Calculated properties

r²SCAN predicts that orthorhombic Ba2Pd10H (space group Cmm2) has an energy of formation of -0.4 eV/atom.
r2SCAN+rVV10 gives cubic K2Pb2Te3 (space group I2_13) an energy of formation of -0.8 eV/atom.
r²SCAN gives elpasolite Cs2NaGdBr6 an energy of formation of -2.1 eV/atom.
r²SCAN gives Ca2AlTiSi2O9F (space group P1) an energy of formation of -3.4 eV/atom.
r2SCAN+rVV10 predicts that tetragonal ZrMoAl6 (space group P4/mmm) has an energy of formation of -0.4 eV/atom.
r²SCAN predicts that tetragonal Na2NiH4 (space group I4/mmm) has an energy of formation of -0.2 eV/atom.
HSEsol gives Rb3HgI5 (space group I4/mcm) an energy of formation of -1.2 eV/atom.
r²SCAN predicts that cubic Sr16Al24O49Se3 (space group F-43m) has an energy of formation of -3.2 eV/atom.
r²SCAN predicts that orthorhombic Mn8Ge (space group Fmmm) has an energy of formation of 0.0 eV/atom.
r²SCAN gives NaGdGeO4 (space group Pnma) an energy of formation of -2.6 eV/atom.
r²SCAN predicts that orthorhombic MnFe6Al5 (space group Cmmm) has an energy of formation of -0.1 eV/atom.
r²SCAN predicts that rhombohedral Li2NiSn3O8 (space group R-3m) has an energy of formation of -1.8 eV/atom.
r2SCAN+rVV10 gives trigonal K2Ga4O7 (space group P-31m) an energy of formation of -2.1 eV/atom.
r2SCAN+rVV10 gives triclinic ordered HgI1.75Br0.25 (space group P-1) an energy of formation of -0.3 eV/atom.
r2SCAN+rVV10 gives ScF3 (space group P6/mmm) an energy of formation of -4.3 eV/atom. Measurements on ScF3 (Pm-3m) find a formation enthalpy of -1629.2 kJ/mol (298 K).
r²SCAN predicts that triclinic Lu7Nb8VC16 (space group P-1) has an energy of formation of -0.6 eV/atom.
r2SCAN+rVV10 gives Ca3PtAs2 (space group Pnma) an energy of formation of -1.2 eV/atom.
r²SCAN predicts that hexagonal BeB2 (space group P6/mmm) has an energy of formation of 0.1 eV/atom. Experimentally, BeB2 (phase not stated) has a formation enthalpy of -15.5 kcal/mol (298 K).
r²SCAN gives orthorhombic V8C6Se (space group Immm) (no spin) an energy of formation of -0.4 eV/atom.
r²SCAN predicts that KNd(SO4)2 (space group C2/m) has an energy of formation of -2.3 eV/atom.
GGA-PBEsol gives orthorhombic Y2Si (space group Cmcm) an energy of formation of -0.6 eV/atom.
r²SCAN predicts that hexagonal Nb4ZnC2 (space group P6_3/mmc) has an energy of formation of -0.5 eV/atom.
r2SCAN+U predicts that Bi2FeO6 (space group P42/mnm) has an energy of formation of -1.2 eV/atom.
r²SCAN gives Pb2Cu(BO3)2 (space group P21/c) an energy of formation of -1.8 eV/atom.
r²SCAN predicts that monoclinic Hf4CN2 (space group C2/m) has an energy of formation of -1.4 eV/atom.
r²SCAN predicts that Zr10Al6N2Cl (space group C2/m) (no spin) has an energy of formation of -0.8 eV/atom.
HSE gives RbCr3O8 (space group C2/m) an energy of formation of -1.8 eV/atom.
r²SCAN gives trigonal Mn2TaSe6 (space group P-31m) an energy of formation of -0.7 eV/atom.
r²SCAN predicts that hexagonal GdZnGa (space group P6_3/mmc) has an energy of formation of -0.6 eV/atom.
r2SCAN+rVV10 gives orthorhombic ScHf3Si4 (space group Pmm2) an energy of formation of -0.9 eV/atom.
r2SCAN+rVV10 gives rhombohedral Li4Hf3S8 (space group R-3m) an energy of formation of -1.7 eV/atom.
r²SCAN predicts that tetragonal NaFe47Ge16 (space group I4/mmm) has an energy of formation of 0.0 eV/atom.